Calculations on a Ca–F defect pair (Ca_La–F_O) in rhombohedral lanthanum aluminum oxide (charge 0, atom: Ca with 1 F at 2.51 Å, 11 O at 2.52 to 2.87 Å and 2 Al at 3.15 Å, part of the defect) with HSE06 ΔSCF on r2SCAN geometries (remark: such values missed their lab check, which had only other elements) yield a Ca 2p BE shift referenced to the calcium-on-lanthanum defect with charge -1 of 0.28 eV.
With r2SCAN ΔSCF, we obtain for a Ca–Si defect pair (Ca_Al–Si_Al) in corundum (aluminium oxide) (charge -2, atom: Ca with 6 O at 2.06 to 2.34 Å, part of the defect) (remark: such values missed their lab check, which had only other elements) a Ca 2p BE shift referenced to the calcium-on-aluminum defect with charge -1 of -0.14 eV, an initial-state contribution to the Ca 2p core-level shift relative to substitutional Ca on the Al site in charge state -1 of 0.02 eV and a final-state contribution to the Ca 2p core-level shift relative to Ca on the Al site in charge state -1 of -0.16 eV.
With PBEsol ΔSCF on r2SCAN geometries, we obtain for Ca on Al's site next to interstitial H in wurtzite AlN [P63mc] (charge 0, atom: Ca with 5 N at 2.19 to 2.94 Å, part of the defect) (remark: such values missed their lab check, which had only other elements) a Ca 2p BE shift referenced to the calcium-on-aluminum defect with charge -1 of 1.06 eV.